Simulation summary

According to DD-RSH-CAM, Ag_Zr in monoclinic ZrO2 (P21/c, monoclinic) has an off-centre displacement of the Ag atom at charge +1 of 0.64 Å.

At the r²SCAN+rVV10 level, initially bare GaN(10-10), after replacing 1.0 N per nm² by 3 F each (0.99 nm² cell) shows a valence band edge of the top half of the slab, referenced to the vacuum level of -7.20 eV and a lowest unoccupied eigenvalue of the upper half of the slab, aligned to the vacuum level of -5.09 eV.